Computed values

- glassy TiSi2O6, reaction Si-O + NH3 → Si-NH2 + H-O of one molecule with one Si-O bond, one scissile bond (1.66 Å, chosen for a low TS), attacked Si center bound to 4 O, leaving-group O to 1 Si and 1 Ti at 142° to the scissile bond: r2SCAN on r2SCAN+rVV10 geometries (remark: barely checked against measurements; a learned potential made the glass; other bonds change too; probably about 0.2 eV too low, to judge by coupled cluster on molecules; the search is unsure in glasses with a metal; the highest of 2 saddles; counted from a lower form of the glass) barrier height ΔE‡ relative to the infinitely separated molecule and glass 0.12 eV
- SiOₓ (amorphous, x = 1.75, cell formula Si40O70), reaction Si-O + H2 → Si-H + H-O of one molecule with one Si-O bond, one typical site, bond length 1.63 Å, attacked Si bound to 3 O and 1 Si, leaving O bound to 2 Si with a bond angle of 144°: PBE0-D3(BJ) on r2SCAN+rVV10 geometries (remark: barely checked against measurements; the glass is a bond-switching model; probably about 0.2 eV too low, to judge by coupled cluster on molecules) barrier height ΔE‡ relative to the infinitely separated molecule and glass 2.83 eV, activation barrier ΔE‡ referenced to the molecule's most stable precursor state at the bond 3.00 eV
- glassy TeO2, reaction Te-O + NH3 → Te-NH2 + H-O of one molecule with one Te-O bond, attack on Te bonded to 4 O, cleaving one typical 2.03 Å bond to O that bridges 2 Te at 123°: r2SCAN+rVV10 (remark: barely checked against measurements; a learned potential made the glass; probably about 0.2 eV too low, to judge by coupled cluster on molecules; the attacked bond doesn't fully break) barrier height ΔE‡ relative to the infinitely separated molecule and glass 2.19 eV
- α-cristobalite SiO2(101) with a single-silanol density of 4.9 nm⁻², reaction Zn-O-H* + SiH(NMe2)3 → Zn-O-SiH(NMe2)2* + HNMe2 (next cycle's ligand exchange; following O-H* + ZnMe2 → O-ZnMe* + CH4 and then O-ZnMe* + H2O → O-Zn(OH)* + CH4; the grafted Zn is bonded to one O and one OH of the surface), 1.63 nm² surface cell: HSE06-D3(BJ)//r2SCAN+rVV10 (remark: r2SCAN+rVV10 missed its lab check on barriers; a higher saddle may lie on the way; the barrier may be largely the molecule's release from another site; the reference surface relaxed to a lower form) barrier height measured from the separated reactants -0.60 eV
- glassy Si2N2O, reaction Si-O + H2S → Si-SH + H-O of one molecule with one Si-O bond, site-averaged over 3 representative bonds: r2SCAN on r2SCAN+rVV10 geometries (remark: barely checked against measurements; a learned potential made the glass; probably about 0.2 eV too low, to judge by coupled cluster on molecules; at some sites the attacked bond doesn't fully break; at some sites a higher saddle may lie on the way) barrier height ΔE‡ relative to the infinitely separated molecule and glass 4.02 eV
- amorphous Ta3N5, reaction Ta-N + CH3OH → Ta-OCH3 + H-N of one molecule with one Ta-N bond, at one 1.98 Å bond picked for a low transition state, with the attacked Ta bonded to 5 N, and the leaving N to 3 Ta at angles of 95° and 159° to the bond: PBE0-D3(BJ) on r2SCAN+rVV10 geometries (remark: barely checked against measurements; a learned potential made the glass; other bonds change too; probably about 0.2 eV too low, to judge by coupled cluster on molecules; the search is unsure in glasses with a metal; the attacked bond doesn't fully break) barrier height ΔE‡ relative to the infinitely separated molecule and glass 0.86 eV
- glassy Ta2O5, reaction Ta-O + CH3OH → Ta-OCH3 + H-O of one molecule with one Ta-O bond, at one 1.97 Å bond selected for low transition-state and product energies, attacked Ta coordinated by 6 O, leaving O by 2 Ta, Ta–O–Ta angle 171°: PBE0-D3(BJ) on r2SCAN+rVV10 geometries (remark: barely checked against measurements; a learned potential made the glass; other bonds change too; probably about 0.2 eV too low, to judge by coupled cluster on molecules; the search is unsure in glasses with a metal; the attacked bond doesn't fully break) barrier height ΔE‡ relative to the infinitely separated molecule and glass 0.27 eV, activation barrier ΔE‡ referenced to the molecule's most stable precursor state at the bond 0.48 eV
- silicon-rich a-SiN:H ([H] = 13 at.%, cell composition Si52N56H16), reaction Si-N + HCl → Si-Cl + H-N of one molecule with one Si-N bond, one representative 1.75 Å bond, attacked Si coordinated by 1 H and 3 N, leaving N by 3 Si at 108° and 133° to that bond: r2SCAN on r2SCAN+rVV10 geometries (remark: barely checked against measurements; the glass is a bond-switching model; probably about 0.2 eV too low, to judge by coupled cluster on molecules; the highest of 2 saddles) barrier height ΔE‡ relative to the infinitely separated molecule and glass 2.21 eV, activation barrier ΔE‡ referenced to the molecule's most stable precursor state at the bond 0.69 eV
- P-doped silica glass (PSG, atomic P/Si = 1/8, Si32P4O74 supercell), reaction Si-O + H2S → Si-SH + H-O of one molecule with one Si-O bond, attack on Si bonded to 4 O, cleaving one typical 1.62 Å bond to O that bridges 2 Si at 148°: r2SCAN+rVV10 (remark: barely checked against measurements; the glass is a bond-switching model; probably about 0.2 eV too low, to judge by coupled cluster on molecules) barrier height ΔE‡ relative to the infinitely separated molecule and glass 2.24 eV, activation barrier ΔE‡ referenced to the molecule's most stable precursor state at the bond 1.48 eV
- glassy HfSiO4, reaction Si-O + CH3OH → Si-OCH3 + H-O of one molecule with one Si-O bond, for one 1.62 Å Si–O bond chosen for a low-energy transition state, attacked Si bonded to 4 O, leaving O bonded to 1 Si and 2 Hf at 93° and 171° to that bond: rev-vdW-DF2 on r2SCAN+rVV10 geometries (remark: barely checked against measurements; a learned potential made the glass; other bonds change too; probably about 0.2 eV too low, to judge by coupled cluster on molecules; the search is unsure in glasses with a metal; the highest of 2 saddles; the attacked bond doesn't fully break; a higher saddle may lie on the way) barrier height ΔE‡ relative to the infinitely separated molecule and glass 0.88 eV
- glassy Si4O5N2, reaction Si-N + HCl → Si-Cl + H-N of one molecule with one Si-N bond, attack on the Si of an SiN4 unit at one 1.62 Å bond chosen for a low saddle point, leaving N shared by 2 Si with a bridging angle of 142°: r2SCAN on r2SCAN+rVV10 geometries (remark: barely checked against measurements; a learned potential made the glass; probably about 0.2 eV too low, to judge by coupled cluster on molecules; the attacked bond doesn't fully break) barrier height ΔE‡ relative to the infinitely separated molecule and glass -0.10 eV
- BPSG oxide with atomic ratios B/Si = 3/14 and P/Si = 2/14 (simulation cell Si28B6P4O75), reaction B-O + CH3OH → B-OCH3 + H-O of one molecule with one B-O bond, one 1.35 Å bond screened for low product energy, nearest neighbours 3 O for the attacked B and 1 B plus 1 Si for the leaving O, whose bond angle is 155°: r2SCAN on r2SCAN+rVV10 geometries (remark: barely checked against measurements; the glass is a bond-switching model; probably about 0.2 eV too low, to judge by coupled cluster on molecules; a higher saddle may lie on the way) barrier height ΔE‡ relative to the infinitely separated molecule and glass 1.18 eV, activation barrier ΔE‡ referenced to the molecule's most stable precursor state at the bond 1.53 eV